First-principles data

compound  functional  remark  length of the breaking Br-Si bond in the transition state [angstrom]  rigid-slab imaginary frequency at the first-order saddle point, given as a positive number [1/cm]  total net Bader charge of the adsorbed species in the TS geometry [e]  ZPE(TS) − ZPE(reactant state) [eV]
dissociation of adsorbed SiBrI$_{2}$ to adsorbed SiI$_{2}$ and Br on Sc/Si-terminated ScSi(010) (unit cell with c < a < b)  rev-vdW-DF2  the saddle is mainly another motion than the bond's breaking; a reactant or product has no intact minimum; further bonds break past the saddle  2.32  29  -1.16  0.00